First-principles data

compound; space group; system; measured; theory; result
SmOF; R-3m; -; -; DFT-r2SCAN; volume 14.2 Å³/atom
Pd5Te6; C2/m; -; -; DFT-r2SCAN; "ratio of the second-greatest to the greatest of the three principal plasma energies 0.97; share of sunlight that a flat surface absorbs 24 %; transmittance of daylight through a film 10 nm thick 40 %; plasmonic quality −ε1/ε2 at 800 nm 1.37; reflectance at 800 nm 81 %; contrast of the reflectance between polarisations at 800 nm 9 points"
orthorhombic Rb2Pt(CN)4; Imma; -; -; DFT-HSE06; formation energy -0.22 eV/atom
monoclinic CuGaSeS; Cc; -; -; DFT-r2SCAN; formation energy -0.64 eV/atom
Sc3AlO6; Cmc21; -; -; DFT-r2SCAN; "shear modulus 76 GPa; Young's modulus 199 GPa"
MgZnSi2P4; I-4; -; -; r2SCANh; "electronic permittivity 8.17; lowest optical vibration at Γ 116 cm⁻¹; highest vibration at Γ, with the longitudinal shift 522 cm⁻¹"
rhombohedral Ti2ON; R-3m; -; -; DFT-r2SCAN; "root-mean-square Fermi velocity 5.68 10⁵ m/s; plasma frequency along a 7.14 eV; plasma frequency along b 7.14 eV; plasma frequency along c 2.61 eV"
orthorhombic Ca7Bi3O2; Cmmm; -; -; vdW-DF-cx; volume 24.2 Å³/atom
MgIn2SnAs4; I-42m; -; -; r2SCAN+rVV10; lattice thermal conductivity in its best direction at 300 K by the Boltzmann equation in r2SCAN 12.61 W/(m K)
beta-SrAl2O4; P63; -; SrAl2O4 (P21): formation enthalpy -2338.9 kJ/mol, or -3.463 eV/atom (298 K); DFT-r2SCAN; formation energy -3.32 eV/atom
rhombohedral SrIn2N2; R-3m; -; -; DFT-HSE06; calculated least direct gap 1.07 eV
orthorhombic Hf2CdN; Cmcm; -; -; DFT-r2SCAN; volume 16.4 Å³/atom
monoclinic ZrVO4; P2/c; -; -; r2SCAN+U; "density 5.48 g/cm³; energy above competing phases 5 meV/atom"
orthorhombic Tl2TiO3; Pnma; -; -; DFT-r2SCAN; calculated least direct gap 2.38 eV
orthorhombic AgMg2GaS4; Pmn21; -; -; DFT-HSE06; calculated least direct gap 3.44 eV
rhombohedral CaTaN2; R-3m; -; -; DFT-PBEsol; magnetic moment 0.00 μB/atom
orthorhombic RuTaO4; Cmmm; -; -; DFT-r2SCAN; "density 8.47 g/cm³; energy above competing phases 114 meV/atom; cohesive energy 6.41 eV/atom; states at Fermi level 0.28 per eV per atom"
rhombohedral NaTaN2; R-3m; -; -; DFT-r2SCAN; "density 8.10 g/cm³; energy above competing phases -166 meV/atom; cohesive energy 5.77 eV/atom"
trigonal MgGeTeO6; P-31c; -; -; DFT-r2SCAN; "lattice thermal conductivity along a at 300 K by the Boltzmann equation in r2SCAN 14.66 W/(m K); lattice thermal conductivity along b at 300 K by the Boltzmann equation in r2SCAN 14.66 W/(m K); lattice thermal conductivity along c at 300 K by the Boltzmann equation in r2SCAN 6.33 W/(m K); free path beyond which half of the heat is carried at 300 K by the Boltzmann equation in r2SCAN 44.4 nm; mean lattice thermal conductivity with one isotope of each element at 300 K by the Boltzmann equation in r2SCAN 12.29 W/(m K); share of the heat-carrying phonons' scattering that is by four-phonon collisions at 300 K by the Boltzmann equation in r2SCAN 3.7 %"
tetragonal Y5SiS4(001) slab; I4/m; -; -; DFT-r2SCAN; surface energy 0.73 J/m2
Sc3TiN4; Cmmm; -; -; DFT-r2SCAN; "least plasma energy over polarisations 4.64 eV; ratio of the second-greatest to the greatest of the three principal plasma energies 0.97; share of sunlight that a flat surface absorbs 57 %; transmittance of daylight through a film 10 nm thick 75 %; plasmonic quality −ε1/ε2 at 633 nm 0.00; reflectance at 633 nm 12 %"
orthorhombic TaNiAs; Pnma; -; -; DFT (LDA); magnetic moment 0.00 μB/atom
La2(CN2)3; R-3c; temperature: 300; -; Boltzmann equation in r2SCAN; "mean lattice thermal conductivity at 300 K by the Boltzmann equation in r2SCAN 1.37 W/(m K); lattice thermal conductivity in r2SCAN at 300 K in the worst direction 1.01 W/(m K); ratio of the best direction's lattice thermal conductivity to the worst's at 300 K by the Boltzmann equation in r2SCAN 2.08; mean width of the phonons, as a share of their frequency, at 300 K by the Boltzmann equation in r2SCAN 7.84 %; share of the lattice thermal conductivity that is tunnelling between modes at 300 K by the Boltzmann equation in r2SCAN 27.86 %"
cubic Ba3Nb4O12; Im-3m; -; -; DFT-r2SCAN; "resistivity at 300 K of a square wire 8 nm wide in r2SCAN, with any correction for spin-orbit coupling 35.6 μΩ cm; Drude lifetime of the electrons at 300 K in r2SCAN, with any correction for spin-orbit coupling 19.9 fs; phonon-limited resistivity at 77 K by Ziman's formula in r2SCAN, with any correction for spin-orbit coupling 0.90 μΩ cm; plasma energy in r2SCAN, with any correction for spin-orbit coupling 3.60 eV; rise of the phonon-limited resistivity with temperature at 300 K 0.494 % per K; ratio of the highest to the lowest resistivity by direction in r2SCAN, with any correction for spin-orbit coupling 1.00"